{"compound": "MgIn2Se2Te2", "space_group": "C2", "method": "hybrid DFT (HSE06)", "density [g/cm³]": 4.859, "mean distance to the nearest neighbour [Å]": 2.658, "lattice constant a [Å]": 8.564, "lattice constant b [Å]": 12.02, "lattice constant c [Å]": 6.105, "β of the conventional cell [°]": 133.5}
{"compound": "Mn₂Pd₄SiGe", "space_group": "Amm2, no. 38", "system": "spins alternating (110) planes", "method": "DFT (PBEsol)", "density [g/cm³]": 9.179, "mean distance to the nearest neighbour [Å]": 2.497}
{"compound": "Mg₆S₃SeTe₂", "space_group": "Cm, no. 8", "method": "DFT (PBEsol)", "density [g/cm³]": 3.027, "mean distance to the nearest neighbour [Å]": 2.525, "lattice constant a [Å]": 15.43, "lattice constant b [Å]": 4.234, "lattice constant c [Å]": 10.02, "β of the conventional cell [°]": 105.0}
{"compound": "Pb₂Sc₂O₅", "space_group": "P4/mmm, no. 123", "method": "hybrid DFT (HSE06)", "density [g/cm³]": 7.292, "mean distance to the nearest neighbour [Å]": 2.189, "lattice constant a [Å]": 4.083, "lattice constant c [Å]": 7.984, "mean distance from the Pb site to its first shell of neighbours [Å]": 2.868}
{"compound": "Mo2TiSe3Te3", "space_group": "P3m1", "method": "r²SCAN+rVV10", "density [g/cm³]": 6.763, "mean distance to the nearest neighbour [Å]": 2.639, "lattice constant a [Å]": 3.511, "lattice constant c [Å]": 19.77, "mean distance from the Mo site to its 6 nearest neighbours [Å]": 2.613}
{"compound": "Mo3NbCN3", "space_group": "Amm2", "method": "DFT (r2SCAN)", "density [g/cm³]": 8.701, "mean distance to the nearest neighbour [Å]": 2.139, "lattice constant a [Å]": 3.009, "lattice constant b [Å]": 6.003, "lattice constant c [Å]": 9.189, "mean distance from the Mo site to its 6 nearest neighbours [Å]": 2.209}
{"compound": "Nb4MnRu", "space_group": "Pmma", "method": "DFT (r2SCAN)", "density [g/cm³]": 9.129, "mean distance to the nearest neighbour [Å]": 2.687, "lattice constant a [Å]": 4.506, "lattice constant b [Å]": 3.150, "lattice constant c [Å]": 13.52}
{"compound": "La₂O₂Cl₅", "space_group": "Cmmm, no. 65", "method": "DFT (PBEsol)", "density [g/cm³]": 1.858, "mean distance to the nearest neighbour [Å]": 2.354, "lattice constant a [Å]": 9.811, "lattice constant b [Å]": 20.74, "lattice constant c [Å]": 4.279, "mean distance from the La site to its 2 nearest neighbours [Å]": 2.139}